DFT results

RPBE//rev-vdW-DF2 run on reaction Ru(dmpd)2* → Ru(CH3C(CH2)CHC(CH2)CH2)(dmpd)* + H* on Ru(10-15) precovered with 5.9 O per nm², 1.69 nm² cell, dmpd: 2,4-dimethylpentadienyl (remark: the layer rearranges into a higher form than its reference, and a lower one may exist; the search may have missed a lower arrangement of the layer; it binds differently on the clean surface) finished: change in transition-state energy from the clean surface, with both energies relative to the gas = 2.21 eV
r2SCAN+rVV10//rev-vdW-DF2 run on the reaction MoO2(acac)2* → MoO2(CH3C(O)CC(CH3)O)(acac)* + H* on Mo(110) precovered with 1.1 acac per nm², 1.75 nm² cell, acac: acetylacetonate (remark: the same calculation in rev-vdW-DF2 missed its lab check on clean surfaces' barriers; the barrier may be far too high, as the path may not begin at the reactant's lowest pose; the search may have missed a lower arrangement of the layer; the clean surface's value is doubtful) finished: change in transition-state energy from the clean surface, with both energies relative to the gas = 0.05 eV